DFT results

[GLLB-SC] Ba2CdN2 (No. 139) (remark: doubtful): harmonic average of the effective mass of holes over crystal directions = 0.901 m₀
[PBEsol+D3(BJ)] chalcopyrite AgAlS2, strained +3% in shear between [110] and [001] (remark: doubtful): harmonic average of the effective mass of holes over crystal directions = 1.212 m₀
[r2SCAN] Sr2TiSnO6 (No. 225) (remark: doubtful): harmonic average of the effective mass of holes over crystal directions = 1.124 m₀
[PBEsol] In3GaAl2N6 (No. 1) (remark: doubtful): harmonic average of the effective mass of holes over crystal directions = 0.318 m₀
[PBEsol] BaMgAg2As2O8 (No. 147), constrained to the BaMgAg2V2O8 lattice (remark: doubtful): harmonic average of the effective mass of holes over crystal directions = 1.875 m₀
[r2SCAN-L] Hf2Te3SeCl4 (No. 8): harmonic average of the effective mass of holes over crystal directions = 0.875 m₀
[r2SCAN+D3(BJ)-ATM] C4H20Cl6Ir2O6 (P-1), +0.8% biaxial strain in the (001) plane (remark: doubtful): harmonic average of the effective mass of holes over crystal directions = 7.531 m₀
[LDA] AgTaO3 (Pm-3m), on the lattice of KTaO3: harmonic average of the effective mass of holes over crystal directions = 1.603 m₀, arithmetic mean of the Voigt and Reuss shear moduli = 91.24 GPa, polycrystalline Young's modulus (Hill) = 239.8 GPa, C11 = 442.1 GPa, C12 = 101.1 GPa